Calculated properties

With DFT-PBEsol, we obtain for Ni2Sn3 in R-3c a density of states within about 0.2 eV of the Fermi energy of 0.480 states/eV per atom. With vdW-DF, we obtain for the (110) facet of K2RuBr6 in C2/m, monoclinic (film 11.7 angstroms in thickness) a density of states within about 0.2 eV of the Fermi energy of 0.716 states/eV per atom, a spin polarization around the Fermi energy of -99.98 % and a maximum site-projected spin moment of 1.349 Bohr magnetons. Calculations on the (11-20) facet of Mg3Pd in P63/mmc, hexagonal (film 4.6 angstroms in thickness) with DFT (r2SCAN) (remark: doubtful) yield a density of states within about 0.2 eV of the Fermi energy of 0.400 states/eV per atom. With DFT-PBEsol, we obtain for the (110) facet of CaYCu2Ga4 in Amm2, orthorhombic (film 5.3 angstroms in thickness) (remark: doubtful) a density of states within about 0.2 eV of the Fermi energy of 0.603 states/eV per atom. Calculations on the (100) facet of Ta5Ru in C2/m, monoclinic (film 4.8 angstroms in thickness) with DFT-PBEsol yield a density of states within about 0.2 eV of the Fermi energy of 1.098 states/eV per atom. With hybrid DFT (HSE06), we obtain for a (100) film of CrP2 (about 7 Å thick, with Mo for the outermost Cr) a density of states within about 0.2 eV of the Fermi energy of 0.293 states/eV per atom. Calculations on the (11-20) facet of Ni2AuSn4 in R-3m, rhombohedral (film 8.4 angstroms in thickness) with DFT (r2SCAN) yield a density of states within about 0.2 eV of the Fermi energy of 0.588 states/eV per atom. With DFT-PBEsol, we obtain for the (311) surface of Ni3Si in Pm-3m (6.3 Å film) a density of states within about 0.2 eV of the Fermi energy of 0.949 states/eV per atom. Calculations on the (001) facet of WPtAu in P4/nmm, tetragonal (film 12.3 angstroms in thickness) with DFT (r2SCAN) yield a density of states within about 0.2 eV of the Fermi energy of 0.336 states/eV per atom. With HSE03, we obtain for Sr2PdAl in R3m, rhombohedral a density of states within about 0.2 eV of the Fermi energy of 0.727 states/eV per atom and an avg. Fermi velocity v_F of 4.634 10⁵ m/s. With DFT-PBEsol, we obtain for the (110) surface of MgPd2Sb in Fm-3m (11.4 Å film) a density of states within about 0.2 eV of the Fermi energy of 0.365 states/eV per atom. With DFT-PBEsol, we obtain for the (001) facet of Au2Cu in I4/mmm, tetragonal (film 21.9 angstroms in thickness) a density of states within about 0.2 eV of the Fermi energy of 0.265 states/eV per atom. Calculations on the (100) surface of Zr3Cr2N5 in C2/m (8.8 Å film) with hybrid DFT (HSE06) yield a density of states within about 0.2 eV of the Fermi energy of 0.111 states/eV per atom, a spin polarization around the Fermi energy of -21.39 % and a maximum site-projected spin moment of 2.981 Bohr magnetons. With HSE12s, we obtain for the (11-20) facet of CaCoNi2Ga4 in R-3m, rhombohedral (film 4.0 angstroms in thickness) a density of states within about 0.2 eV of the Fermi energy of 0.523 states/eV per atom. With mBEEF, we obtain for TiTe4 in P4/mcc a density of states within about 0.2 eV of the Fermi energy of 0.246 states/eV per atom. With HSEsol, we obtain for the (110) facet of Y2CoZn in P4/mmm, tetragonal (film 7.2 angstroms in thickness) (remark: doubtful) a density of states within about 0.2 eV of the Fermi energy of 0.639 states/eV per atom. With DFT (LDA), we obtain for the (110) facet of TaMnRuGa in F-43m, cubic (film 4.3 angstroms in thickness) a density of states within about 0.2 eV of the Fermi energy of 0.957 states/eV per atom, a spin polarization around the Fermi energy of -43.70 % and a maximum site-projected spin moment of 2.138 Bohr magnetons. With rMS-RPBEl, we obtain for a (100) film of SrRhZn (about 9 Å thick (on the ordered crystal's own axes), with Ru for the outermost Rh) a density of states within about 0.2 eV of the Fermi energy of 0.571 states/eV per atom, a spin polarization around the Fermi energy of 10.07 % and a maximum site-projected spin moment of 0.583 Bohr magnetons. Calculations on the (110) facet of In6GaBi2 in C2/m, monoclinic (film 9.3 angstroms in thickness) with DFT-PBEsol yield a density of states within about 0.2 eV of the Fermi energy of 0.451 states/eV per atom. With HSE03+SOC, we obtain for the (110) facet of Nb4Ru in C2/m, monoclinic (film 12.7 angstroms in thickness) a density of states within about 0.2 eV of the Fermi energy of 0.831 states/eV per atom. Calculations on the (110) surface of Pt4Ni5 in C2/m (13.3 Å film) with DFT (r2SCAN) yield a density of states within about 0.2 eV of the Fermi energy of 0.910 states/eV per atom, a spin polarization around the Fermi energy of -65.00 % and a maximum site-projected spin moment of 1.096 Bohr magnetons. Calculations on the (010) surface of PdNi2P in Cmcm (8.3 Å film) with MVS yield a density of states within about 0.2 eV of the Fermi energy of 0.594 states/eV per atom. Calculations on the (101) facet of α″-Fe8N (film 16.5 angstroms in thickness) with DFT (r2SCAN) yield a density of states within about 0.2 eV of the Fermi energy of 0.491 states/eV per atom, a spin polarization around the Fermi energy of -48.97 % and a maximum site-projected spin moment of 3.099 Bohr magnetons. Calculations on the (10-11) facet of LaV6Sn6 in P6/mmm, hexagonal (film 12.7 angstroms in thickness) with hybrid DFT (HSE06) yield a density of states within about 0.2 eV of the Fermi energy of 0.386 states/eV per atom.